Simulation summary

| crystal | case | functional | closest O(ads)–Mo(surf) contact [angstrom] | maximum O-H bond length within the adsorbate [angstrom] |
|---|---|---|---|---|
| H₂O on the (321) surface of molybdenum precovered with 6.3 bromine atoms per nm² | 1.11 nm² cell | rev-vdW-DF2 | 2.30 | 0.99 |